Calculated properties

Task: estimate the rev-vdW-DF2//r2SCAN+rVV10 result for the reaction Al* + 3 F* + 2 Hhfac(g) → Al vacancy + AlF(hfac)2(g) + 2 HF(g) at a top Al atom (originally bonded to 4 F and 2 O) on amorphous AlOF (with surface reconstruction, 1.39 nm² surface cell) (remark: r2SCAN+rVV10 missed its lab check on which materials etch; one site of one small amorphous model).
Answer: overall reaction energy, normalised to the number of atoms removed 3.84 eV

Q: What does PBE0-D3(BJ)//ωB97X-D3(BJ) give for gaseous SnCl3(OEt) (name: trichloro(ethoxo)tin) (remark: not checked against measurements)?
A: The IP_vert is 10.45 eV, the vertical electron affinity (VEA) is 0.94 eV, the adiabatic electron affinity EA_ad is 2.26 eV and the vertical detachment energy of the anion is 3.47 eV.

Q: What does HSE06 ΔSCF on r2SCAN geometries give for an O atom (of a hydroxyl; neighbours In at 2.06 Å (which has 5 O), In at 2.10 Å (6 O); H at 0.988 Å; 0.99 Å from the defect) at interstitial H (charge +1; as a hydroxyl; nearest metals In at 2.6 Å, In at 2.6 Å, Ga at 2.8 Å, Zn at 3.1 Å and In at 3.1 Å) in a-InGaZnO4 at a low density of 5.53 g/cm³ (remark: a learned potential made the glass; includes a lasting rearrangement of the glass; without the cell's charged background, about 0.2 eV higher per unit of positive charge)?
A: The O 1s core-level shift (CLS) from the mean O binding energy in the pristine film is 1.21 eV.

Q: What does r2SCAN+rVV10 with HSE06 band edges give for F at an interstitial site in zinc-blende ZnTe (at the chemical-potential limit giving the lowest formation energy, Δμ(F) = -3.41 eV (elemental reference)) (remark: a lower state may be missing; not checked against measurements)?
A: The formation energy E_f of the defect with charge +1 for a Fermi level at the top of the valence band is 1.41 eV, the formation energy E_f of the defect with charge -1 for a Fermi level at the top of the valence band is 1.94 eV and the formation energy with the Fermi level at midgap is 0.78 eV.

Task: estimate the PBEsol ΔSCF on r2SCAN+rVV10 geometries result for a surface Al atom (bonded to 5 O, and to N of the adsorbate; 1.9 Å below the adsorbate-free surface's top heavy atom) beside intact adsorbed HNEtMe on a-Al2O3 with OH coverage of 7.2 nm⁻² (θ = 0.90 nm⁻²) (remark: one small patch, and a learned potential made the glass; the surface is metastable, as it has a lower form).
Answer: E_B(Al 2p3/2) − E_B(substrate Al 2p3/2) 0.43 eV

Task: estimate the harmonic transition-state theory on optB88-vdW//rev-vdW-DF2 result for the reaction SiIN(CH3)2* → SiN(CH3)2* + I* on Si-terminated ZrSi2(021) (axes c < a < b) (remark: the same calculation in rev-vdW-DF2 missed its lab check on barriers).
Answer: log10 k_fwd (s⁻¹) at 200 °C 10.5, log10 k_fwd (s⁻¹) at 300 °C 10.9, log10 k_fwd (s⁻¹) at 400 °C 11.1 and lg(k_rev/s⁻¹) at 300 °C, site-normalised, unit coverages 3.6

Task: estimate the PBEsol result for CaTiO3 perovskite ((111) film clamped to the lattice of SrRuO3, space group Pc, pseudocubic axes a ≤ b ≤ c, single domain at 0 K and fixed strain) (remark: the same calculation in r2SCAN+rVV10 missed its lab check; the cell is polar, so this may be a frozen ferroelectric's response; r2SCAN+rVV10 overestimates undoped CaTiO3's permittivity).
Answer: average total (electronic + ionic) dielectric constant 168, static dielectric constant ε_s normal to the film plane 169, static κ along the a axis 217, static relative permittivity along the b axis 217 and zero-frequency relative permittivity for E ∥ c 70.6

Task: estimate the rev-vdW-DF2 result for Mo(NH)(OH)*-to-Mo(H2O)N* conversion on Mo/N-terminated beta-Mo2N(001) (remark: this method missed its lab check).
Answer: E_a from the adsorbed reactant 2.28 eV

Task: estimate the scalar-relativistic ωB97M-V result for the Kr–Lu pair (neutral atoms, isolated) (lowest state found, E(AB) − E(A) − E(B)) (remark: not checked against measurements).
Answer: interaction energy at a separation of 2.4 Å 1.507 eV, interaction energy at a separation of 2.6 Å 0.812 eV, interaction energy at a separation of 2.8 Å 0.452 eV, interaction energy at a separation of 3 Å 0.255 eV, interaction energy at a separation of 3.25 Å 0.120 eV and interaction energy at a separation of 3.5 Å 0.046 eV

Task: estimate the HSE06 result for F at an interstitial site in amorphous In-Ga oxide (In:Ga = 1:5 at. ratio) (site of a twofold-coordinated fluoride anion at charge -1, F–Ga distances of 2.03 and 2.09 Å, Fermi energy at the conduction band edge, with respect to ½F2) (remark: a learned potential made the glass; not checked against measurements; one site in one model).
Answer: formation energy in charge state -1 -3.18 eV

Task: estimate the r2SCAN-D4//ωB97X-D3(BJ) result for the gas-phase dissociative ionization e⁻ + Te(tBu)F → Te(tBu)⁺ + F + 2 e⁻ (remark: not checked against measurements).
Answer: thermodynamic threshold (T = 0 K) 11.49 eV

Task: estimate the r2SCAN result for Ni solute atom at an Ag lattice site, coherent TB on (111), in Ag (silver) [Fm-3m, no. 225] (remark: not checked against measurements).
Answer: E_seg at the site nearest the fault plane, negative for binding 0.020 eV and segregation energy at the lowest-energy site near the fault (negative = bound) 0.011 eV